1. SrPt2GaGe (space group P4/nmm), (100) surface, 6.5 Å film: HSE06 work function 3.66 eV
2. Al3 Nb2 Ru1 (space group P6<sub>3</sub>/mmc, No. 194), (10-10) facet, film thickness 8.9 Å: PBEsol work function 4.05 eV
3. Ag1 Ru2 Y4, (0001) surface slab, thickness: approx. 8 Å, indexing: ordered cell: TASK work function 1.97 eV
4. Ge2 Pd2 U1 (space group I4/mmm, No. 139), (100) facet, film thickness 6.1 Å: r2SCAN (remark: not the ground state) work function 4.16 eV
5. Pd1 Ti1 Zr1 (space group P4/mmm, No. 123), (101) facet, film thickness 12.2 Å: MVS work function 3.16 eV
6. Au2 Cu5 Pd4 (space group C2/m, No. 12), (100) facet, film thickness 19.2 Å: OFR2 work function 4.67 eV
7. Ge1 Mo3 Si5 (space group Imm2, No. 44), (010) facet, film thickness 4.8 Å: r2SCAN work function 4.82 eV
8. Y5Ir2, (001) film, about 7 Å thick, with Ru for the outermost Ir: HSE06 work function 3.15 eV
9. Al1 Pd1 Ti1 Zn1 (space group F-43m, No. 216), (110) facet, film thickness 8.7 Å: optB86b-vdW work function 4.64 eV
10. Ge2 Ni1 Ti1 (space group P4/nmm, No. 129), (101) facet, film thickness 10.1 Å: PBEsol work function 4.74 eV
11. Cu3Au-type VPt<sub>3</sub>, (311) facet, film thickness 7.0 Å: r2SCAN (remark: doubtful) work function 5.06 eV
12. Cu2Sb2S5 (space group C2/m), sheet, 1 layer: rVV10 work function 5.96 eV
13. Al1 N2 Ru1 Ti4 (space group P-6m2, No. 187), (11-20) facet, film thickness 5.9 Å: PBEsol work function 3.49 eV
14. TaPt3Ni (space group C2/c), (001) surface, 4.4 Å film: HSE06 work function 5.15 eV
15. Al1 Ca2 F8 (space group C2/m, No. 12), (100) facet, film thickness 4.4 Å: LDA work function 6.89 eV
16. Cu1 Ga1 Zr1 (space group P-6m2, No. 187), (11-20) facet, film thickness 8.3 Å: HSE06 (remark: doubtful: the cells may differ in a second way, such as a distortion that only some of them made, so their differences needn't come from the stated change) work function 4.29 eV